Calculated properties

Mg3Cd4TeS6 (#146)
functional: r2SCAN+rVV10
density: 4.00 g/cm³
energy above competing phases: 44 meV/atom
cohesive energy: 3.36 eV/atom

Mg4CrAsSe3 (#129)
functional: r2SCAN+rVV10
largest atomic moment: 3.31 μB
magnetisation: 0.00 T
lead of parallel spins over the best other order: -454 meV per magnetic atom

PdF2-type NiF2 (Pa-3)
functional: r2SCAN+U
energy of formation: -2.27 eV/atom
experimental value: NiF2 (tetragonal, P42/mnm): formation enthalpy = -657 kJ/mol (298 K)

double perovskite Cs2AgGaBr6 (#225), gap: HSE06, wavelength: 589, thickness: 500
functional: r2SCAN+rVV10 with independent particles and HSE06's gap
spread of the onset of absorption between polarisations: 0.00 eV
absorption coefficient at 589 nm: 4.50 per μm
limiting solar efficiency of a film 500 nm thick: 17.6 %
electronic permittivity by independent particles: 4.40

KLi2WO3F3 (P21/m)
functional: r2SCAN+rVV10
density: 4.34 g/cm³
energy above competing phases: 34 meV/atom
cohesive energy: 5.17 eV/atom

L12 Pt3Zn
functional: PBE
net moment: 0.00 μB/atom

NpRh3 (Pm-3m)
functional: PBE
largest atomic moment: 2.40 μB
magnetisation: 0.26 T
size of the spin polarisation at Fermi level: 63 %
lead of parallel spins over the best other order: 10 meV per magnetic atom

Mo4NiB3 (#140)
functional: r2SCAN
volume: 11.0 Å³/atom

CaPtCd2 (#63)
functional: r2SCAN
bulk modulus: 69 GPa

EuGa2 (#191)
functional: r2SCAN
shear modulus: 42 GPa
Young's modulus: 100 GPa

Ba3Fe2O6 (P-1)
functional: r2SCAN+U
largest atomic moment: 3.60 μB
magnetisation: 0.00 T
lead of parallel spins over the best other order: -188 meV per magnetic atom

NiAs-type BaO (P63/mmc)
functional: HSEsol
volume: 20.3 Å³/atom

CrTi(BO3)2 (R-3)
functional: r2SCAN+U
energy of formation: -2.76 eV/atom

EuMgTcH6 (#216)
functional: r2SCAN
net moment: 0.67 μB/atom

NaGaIrO5 (#15)
functional: r2SCAN+rVV10
largest atomic moment: 1.00 μB
magnetisation: 0.00 T
lead of parallel spins over the best other order: -101 meV per magnetic atom

Ba8Co6Nb2O23 (#1)
functional: r2SCAN+U
largest atomic moment: 2.88 μB
magnetisation: 0.22 T
lead of parallel spins over the best other order: 137 meV per magnetic atom